First-principles data

Compound	Space group	Case	Theory	Remark	Result
hexagonal LaGa2	#191	r2SCAN-relaxed structure	r2SCAN + Boltzmann transport with a constant mean free path	this method missed its lab check; the lattice has imaginary phonons at 295 K in one or more functionals; a component's sign depends on the scattering that is assumed; the bands' parts of the mean Hall coefficient nearly cancel, so unequal scattering could change even its sign	weak-field ordinary Hall coefficient at 295 K with the magnetic field along the a axis 1.16 ×10⁻¹⁰ m³/C; normal Hall coefficient at 295 K in a weak magnetic field parallel to c (negative for n-type conduction) -1.16 ×10⁻¹⁰ m³/C; directionally averaged low-field Hall coefficient R0 at T = 295 K 0.386 ×10⁻¹⁰ m³/C
orthorhombic trinickel boride	#62	r²SCAN geometry, c < a < b setting	r2SCAN + Boltzmann transport with a constant relaxation time	this method missed its lab check on Hall coefficients for a constant mean free path; a component's sign depends on the scattering that is assumed	weak-field ordinary Hall coefficient at 295 K with the magnetic field along the a axis 0.170 ×10⁻¹⁰ m³/C; normal Hall coefficient at 295 K (low field along b, negative for n-type conduction) -0.430 ×10⁻¹⁰ m³/C; normal Hall coefficient at 295 K in a weak magnetic field parallel to c (negative for n-type conduction) -2.00 ×10⁻¹⁰ m³/C; directionally averaged low-field Hall coefficient R0 at T = 295 K -0.753 ×10⁻¹⁰ m³/C
tetragonal Zr2Ga	#140	r2SCAN-relaxed structure	HSE06 + Boltzmann transport with a constant mean free path	the same calculation in r2SCAN missed its lab check	weak-field ordinary Hall coefficient at 295 K with the magnetic field along the a axis 0.557 ×10⁻¹⁰ m³/C; normal Hall coefficient at 295 K in a weak magnetic field parallel to c (negative for n-type conduction) 4.41 ×10⁻¹⁰ m³/C; directionally averaged low-field Hall coefficient R0 at T = 295 K 1.84 ×10⁻¹⁰ m³/C
tetragonal Nb5Cu4Si4	#87	r2SCAN-relaxed structure	LAK + Boltzmann transport with a constant mean free path	the same calculation in r2SCAN missed its lab check	weak-field ordinary Hall coefficient at 295 K with the magnetic field along the a axis 2.36 ×10⁻¹⁰ m³/C; normal Hall coefficient at 295 K in a weak magnetic field parallel to c (negative for n-type conduction) -5.38 ×10⁻¹⁰ m³/C; directionally averaged low-field Hall coefficient R0 at T = 295 K -0.219 ×10⁻¹⁰ m³/C
tetragonal SrRh2As2	#139	r2SCAN-relaxed structure	LAK + Boltzmann transport with a constant relaxation time	the same calculation in r2SCAN missed its lab check on Hall coefficients for a constant mean free path; the mean Hall coefficient's sign depends on the scattering that is assumed	weak-field ordinary Hall coefficient at 295 K with the magnetic field along the a axis 0.769 ×10⁻¹⁰ m³/C; normal Hall coefficient at 295 K in a weak magnetic field parallel to c (negative for n-type conduction) 0.427 ×10⁻¹⁰ m³/C; directionally averaged low-field Hall coefficient R0 at T = 295 K 0.655 ×10⁻¹⁰ m³/C
antiperovskite Sc3AlC	#221	-	r2SCAN + Boltzmann transport with electron-phonon scattering	this method missed its lab check on Hall coefficients for a constant mean free path; its Fermi surface is small, so slight doping could change this greatly	ordinary RH at 295 K (low-field limit, negative if electron-like) -108 ×10⁻¹⁰ m³/C; phonon-limited Hall mobility μH at 295 K 340 cm² V⁻¹ s⁻¹
hexagonal LuCuSn	#186	r2SCAN-relaxed structure	r2SCAN + Boltzmann transport with a constant relaxation time	this method missed its lab check on Hall coefficients for a constant mean free path; the mean Hall coefficient's sign depends on the scattering that is assumed; so anisotropic that a polycrystal's value can lie far from the mean	weak-field ordinary Hall coefficient at 295 K with the magnetic field along the a axis 16.3 ×10⁻¹⁰ m³/C; normal Hall coefficient at 295 K in a weak magnetic field parallel to c (negative for n-type conduction) 27.2 ×10⁻¹⁰ m³/C; directionally averaged low-field Hall coefficient R0 at T = 295 K 19.9 ×10⁻¹⁰ m³/C
epsilon-Cu3Sn	#59	r2SCAN-optimized geometry with lattice parameters a < c < b	PBEsol + Boltzmann transport with a constant mean free path	the same calculation in r2SCAN missed its lab check	weak-field ordinary Hall coefficient at 295 K with the magnetic field along the a axis 1.12 ×10⁻¹⁰ m³/C; normal Hall coefficient at 295 K (low field along b, negative for n-type conduction) 1.16 ×10⁻¹⁰ m³/C; normal Hall coefficient at 295 K in a weak magnetic field parallel to c (negative for n-type conduction) 1.63 ×10⁻¹⁰ m³/C; directionally averaged low-field Hall coefficient R0 at T = 295 K 1.30 ×10⁻¹⁰ m³/C